Computed values

Zr₃GeO₈ [Cmmm, #65], neutral Zr vacancy (VZr) (site 1 of 2), 24-atom cell, from the pure elements by r2SCAN meta-GGA → formation energy 16.8 eV
LaMnSi [P4/nmm, #129], neutral Mn vacancy (VMn), 24-atom cell, from the pure elements by DFT (PBEsol) → formation energy 1.4 eV
TaTi3Si4 [Pmmm], neutral Ti vacancy (site 1 of 3), 32-atom cell, from the pure elements by DFT (PBEsol) → formation energy 2.1 eV
HfTiSi4 [F222], neutral Ti-on-Hf antisite, 36-atom cell, from the pure elements by PET-MAD-S 1.6 (machine-learned potential) → formation energy -0.2 eV
SnSiO4 [Cmmm], neutral Sn vacancy, 24-atom cell, from the pure elements by r2SCAN meta-GGA → formation energy 9.8 eV
ordered Cd₀.₅Zn₀.₅S₀.₅Se₀.₅ [P3m1, #156], neutral Cd vacancy (VCd) (site 1 of 3), 36-atom cell, from the pure elements by DFT-LDA (remark: doubtful: it includes the strain energy of another functional's geometry) → formation energy 3.3 eV
ordered W₀.₂₅Mo₀.₇₅Te₂ [Pmm2, #25], neutral Te vacancy (VTe) (site 3 of 4), 24-atom cell, from the pure elements by LAK (remark: doubtful: it includes the strain energy of another functional's geometry) → formation energy 2.4 eV
LiMnAs [P4/nmm, #129], neutral As-on-Mn antisite (AsMn), 24-atom cell, from the pure elements by DFT (PBEsol) → formation energy 1.7 eV
HfZrCN [P3m1, #156], neutral N vacancy (VN), 36-atom cell, from the pure elements by DFT (PBE) (remark: doubtful: it includes the strain energy of another functional's geometry) → formation energy 2.4 eV
ordered Mg₀.₅Zn₀.₅O [P3m1, #156], neutral Zn vacancy (VZn), 36-atom cell, from the pure elements by PET-OMat-S+D3(BJ) (machine-learned potential) → formation energy 5.8 eV
rutile-type iridium dioxide, neutral H interstitial (Hᵢ), 24-atom cell, O-rich by MACE-MPA-0 (machine-learned potential) → formation energy -0.2 eV
palladium silicide [Pnma, #62], neutral Pd vacancy (VPd) (4-fold site), 24-atom cell, Pd-rich by LAK (remark: doubtful: it includes the strain energy of another functional's geometry) → formation energy 1.3 eV
TaWMoN₃ [P3m1, #156], neutral C interstitial (Cᵢ), 24-atom cell, from the pure elements by DFT (PBEsol) → formation energy 4.1 eV
Ti2Ni2AlSb [R3m], neutral Ni vacancy (next to 3 Al, 1 Sb and 4 Ti), 24-atom cell, from the pure elements by DFT-LDA (remark: doubtful: it includes the strain energy of another functional's geometry) → formation energy 3.0 eV
Ga₂AlAsSb₂ [Imm2, #44], neutral As-on-Ga antisite (AsGa) (next to 4 Sb), 30-atom cell, from the pure elements by DFT (PBE) → formation energy 1.4 eV
rhombohedral chromium trichloride, neutral Cr vacancy (VCr), 32-atom cell, Cr-rich by DFT-LDA (remark: doubtful: it includes the strain energy of another functional's geometry) → formation energy 4.8 eV
CSi₃ [P3m1, #156], neutral Si vacancy (VSi) (next to 3 C), 36-atom cell, Si-rich by DFT (PBEsol) → formation energy -1.2 eV
ordered Si₀.₅Ge₀.₅ [Pmma, #51], neutral Si self-interstitial (Siᵢ), 32-atom cell, Si-rich by vdW-DF (remark: doubtful: it includes the strain energy of another functional's geometry) → formation energy 4.9 eV
diamond-cubic Ge [Fd-3m], neutral Ge vacancy, 32-atom cell, from the pure elements by DFT (PBE) (remark: doubtful: it includes the strain energy of another functional's geometry) → formation energy 1.9 eV [expt.: Ge (Fd-3m): vacancy formation energy = 192.9 kJ/mol]
ordered AlP₀.₂As₀.₆Sb₀.₂ [P1, #1], neutral Al vacancy (VAl) (next to 1 As, 1 P and 2 Sb), 30-atom cell, from the pure elements by rev-vdW-DF2 (remark: doubtful: it includes the strain energy of another functional's geometry) → formation energy 2.6 eV
BiSb3Se3Te3 [Cm], neutral Sb vacancy (site 2 of 3), 30-atom cell, from the pure elements by PET-OMat-S+D3(BJ) (machine-learned potential) → formation energy 1.7 eV
Ge2SiN4 [Imma], neutral Ge vacancy (4-fold site), 28-atom cell, from the pure elements by DFT (PBE) (remark: doubtful: the cell, or its vacuum, may be too small for this result) → formation energy 7.0 eV
ordered ZrS₁.₅Te₀.₅ [P3m1, #156], neutral S vacancy (VS) (site 1 of 3), 24-atom cell, from the pure elements by DFT-LDA (remark: doubtful: it includes the strain energy of another functional's geometry) → formation energy 1.9 eV
Y₃Sc₂GaN₆ [P3m1, #156], neutral Y vacancy (VY) (site 3 of 3), 36-atom cell, from the pure elements by SevenNet-0 (machine-learned potential) → formation energy 6.5 eV
WMoS4 [R3m], neutral W-on-Mo antisite, 24-atom cell, from the pure elements by DFT-LDA (remark: doubtful: it includes the strain energy of another functional's geometry) → formation energy 0.2 eV
TiTaC2 [R-3m], neutral N interstitial, 28-atom cell, from the pure elements by PET-OMat-S (machine-learned potential) → formation energy 3.9 eV
ScTaInC [P6̄m2, #187], neutral In vacancy (VIn) (next to 6 In and 6 Ta), 32-atom cell, from the pure elements by DFT (PBE) → formation energy 2.8 eV
TiIrSi₂ [P2₁/m, #11], neutral Ti-on-Ir antisite (TiIr), 32-atom cell, from the pure elements by MACE-MPA-0 (machine-learned potential) → formation energy 0.9 eV
HfSn₂S₅Se [P3m1, #156], neutral S vacancy (VS) (site 2 of 5), 36-atom cell, from the pure elements by r²SCAN+D3(BJ) (remark: doubtful) → formation energy 2.1 eV
In₆P₃As₂Sb [P4̄m2, #115], neutral In vacancy (VIn) (site 3 of 3), 24-atom cell, from the pure elements by PET-OMat-S (machine-learned potential) → formation energy 3.3 eV
ordered Ge₀.₈₇₅Si₀.₁₂₅ [Pmn2₁, #31], neutral Ge vacancy (VGe) (site 6 of 7), 32-atom cell, Ge-rich by r2SCAN meta-GGA (remark: doubtful: it includes the strain energy of another functional's geometry) → formation energy 2.6 eV
PtNiGeSi [Pm, #6], neutral Ni-on-Ge antisite (NiGe) (8-fold site), 32-atom cell, from the pure elements by r2SCAN meta-GGA (remark: doubtful: it includes the strain energy of another functional's geometry) → formation energy 1.1 eV